{"compound": "MgGeN2", "space_group": "I-42d", "system": "at 6 GPa", "method": "DFT-r2SCAN", "(V − V_0)/V_0 [%]": -3.356}